DFT results

Crystal & Symmetry & Case & Method & Remark & Result \\
\hline
added Au atom in a-SiO2 & - & charge 0, mean over cells' lowest sites & DD-PBE0 on r2SCAN geometries & not checked against measurements; a learned potential made the glass & insertion energy relative to an isolated Au atom 0.08 eV \\
ZnSe (F-43m) with Li on 1.56% of the Zn sites (3.4×10²⁰ cm⁻³) & - & periodic array of neutral dopants, at the undoped r2SCAN lattice, no spin-orbit coupling & r²SCAN & not checked against measurements & Fermi energy measured down from the top of the valence band in the dopant-free host with as many holes and a uniform neutralizing background 0.091 eV \\
H2O adsorbed on Rh(111) precovered with 2.5 Me-amd per nm² & - & 1.57 nm² cell, Me-amd: N,N'-dimethylacetamidinate & rev-vdW-DF2 & this method missed its lab check on clean surfaces & adsorption energy, with more negative values meaning stronger binding -0.57 eV \\
the transition state of the gas-phase oxidative addition Ru(PhEt) + HF → RuH(PhEt)F & - & triplet path; PhEt: ethylbenzene & ωB97X-D3(BJ) & - & breaking fluorine–hydrogen bond distance 1.33 Å; Mayer bond order for the F-H bond being cleaved 0.31; length of the forming Ru–F bond 2.15 Å; Mayer bond order of the incipient Ru···F bond 0.39; length of the forming Ru–H bond 1.62 Å; Mayer bond order of the incipient Ru···H bond 0.60 \\
splitting of surface-bound CoCl2 into surface-bound CoCl and Cl on the Co/Si-terminated (100) face of CoSi already carrying 15.4 adsorbed hydrogen atoms per square nanometer & - & 1.17 nm² cell & harmonic transition-state theory on optB88-vdW//rev-vdW-DF2 & the same calculation in rev-vdW-DF2 missed its lab check on clean surfaces' barriers; the barrier may be too high, as the path starts above the reactants' lowest state & 200 °C forward rate constant, log10(k/s⁻¹) 3.7; 300 °C forward rate constant, log10(k/s⁻¹) 5.3; 400 °C forward rate constant, log10(k/s⁻¹) 6.5; base-10 logarithm of the reaction probability per incident gas molecule at 300 °C, if not blocked by the layer 0.0 \\
substitutional silicon defect (Si_C) near the SiO2-on-SiC interface (4H polytype, (1-100) plane) & - & 5.6 Å into the 4H-SiC from interface 1, at a site bonded to 4 Si & HSE06 & one site in one model; one charge is only metastable; this method missed its lab check & thermodynamic transition level ε(+2/+1) relative to the 4H-SiC valence band maximum -0.07 eV; E_CBM − ε(+2/+1) in 4H-SiC 3.21 eV; thermodynamic transition level ε(+2/+1) relative to the valence band maximum of amorphous SiO2 2.09 eV; thermodynamic transition level (+2/+1), energy below the conduction band minimum of amorphous SiO2 5.39 eV \\
rutile titanium dioxide & P42/mnm, #136 & substitutional ruthenium impurity at the titanium site (Ru(Ti)), charge 0, spin 1, about D2h symmetry, nucleus: O with 3 Ti at 1.94 to 1.98 Å, 4.58 Å from the atom with the most spin, mean of 8 alike & HSE06 & - & isotropic hyperfine parameter a for ¹⁷O -0.11 MHz; axial component of the ¹⁷O hyperfine tensor, (A∥ − A_iso)/2 -0.23 MHz; nuclear quadrupole coupling constant of ¹⁷O 1.71 MHz; quadrupolar asymmetry parameter η_Q 0.85; net spin within the atom's Voronoi cell 0.002 electrons; integrated p spin density inside the atomic PAW sphere 0.001 electrons \\
CF adsorbed on Ir(100) & - & - & rev-vdW-DF2 & - & shortest C–Ir bond length between adsorbate and surface 2.17 Å; r(C–F) within the adsorbate 1.35 Å \\
clean monoclinic ZrO2(-111) slab & - & C atom (in C9H24HfN3; bonded to 3 H and N; one of 3 alike) of the adsorbed product of the step Hf(NEtMe)4 → Hf(NEtMe)3* + NEtMe*, coverage 0.75 per nm² & PBEsol ΔSCF on r2SCAN+rVV10 geometries & not checked against measurements; the product may have lower forms & core-level C 1s binding-energy shift relative to C bonded to 3 H and N in gaseous Hf(NEtMe)4, a mean over 4 such atoms -0.22 eV \\
a-In-Ga-O (cation ratio In:Ga = 2:1) & - & O atom (bonded to 2 In and 1 Ga; 3.17 Å from the defect) at an O vacancy holding one H (charge -1; as H on metal; the missing O was bonded to 1 In and 2 Ga; nearest metals Ga at 1.7 Å, Ga at 1.9 Å, In at 1.9 Å, In at 3.2 Å and In at 3.3 Å) & LAK on r2SCAN geometries & such values missed their lab check; a learned potential made the glass; it may ionize in a larger cell; metals trap two of the electrons, and in HSE06 such forms are almost never as stable as charge +1; the sign means little, as η is near 1 & nuclear quadrupole coupling constant C_Q of ¹⁷O -4.24 MHz \\
a shorted capacitor of tetragonal (P4mm) PbTiO3 (001) between Pt(001) electrodes & - & 17 cation planes thick, ending in PbO, fcc Pt strained to fit the film, abrupt single-domain model, with Ba in place of all the outermost cations at its top interface, polarized away from the top interface & RPBE on r2SCAN+rVV10 geometries & not checked against measurements & n-type Schottky barrier shift at the top interface with respect to the stoichiometric case 0.20 eV \\
iridium monosilicide (IrSi) & Pnma, #62 & interstitial molybdenum atom (Mo(i)) & optB86b-vdW on r2SCAN geometries & not checked against measurements & heat of solution of Mo from bulk molybdenum 2.86 eV \\
a single Ir adatom on Al(110) & - & - & RPBE & the same calculation in r2SCAN+rVV10 missed its lab check on barriers; the adatom is metastable, as it's lower once it enters or rearranges the surface & activation energy for adatom hopping in the second easiest direction 1.737 eV; E_a (exchange mechanism, adatom with surface atom) 0.435 eV \\
OH- and H-passivated Ge(100)-2×1 (one of each per dimer, OH lining one side of the row and H the other) & - & Ta atom (in C8H24N4Ta; bonded to 4 N, and to O of the surface) of the adsorbed product of the step O-H* + Ta(NMe2)5 → O-Ta(NMe2)4* + HNMe2, coverage 0.78 per nm² & PBEsol ΔSCF on r2SCAN+rVV10 geometries & its lab check passed, but had no case like this; its calibration, in a metal, may not carry over; the product may have lower forms; less sure for a transition metal in a compound & Ta 4f7/2 core-level binding energy (CLBE, from the surface's pre-adsorption vacuum level, aligned to one measured peak) 28.67 eV \\
OH on Cl- and NH-terminated β-Si3N4(0001) (6.0 and 6.0 per nm², respectively) & - & coverage 0.67 per nm², reacted: its O on 1 Si, Cl came loose from the slab, and in the surface 1 Si-Cl bond opened & rev-vdW-DF2//r2SCAN+rVV10 & not checked against measurements; other products may be lower & energy of reactive adsorption from the gas phase, negative for exothermic adsorption -1.81 eV \\
bare Ti(0001) surface & - & surface Ti atom (bonded to 9 Ti, and to C of the adsorbate; level with the adsorbate-free surface's top heavy atom) beside reacted SiMe3(NMe2) (split into C5H14NSi (on Ti) and H (on Ti)), coverage 0.84 per nm² & r2SCAN+rVV10 & other products may be lower & shortest Ti-Ti bond distance 2.77 Å; longest Ti–Ti bond length 2.97 Å; r(Ti_surf–C_ads) 2.43 Å \\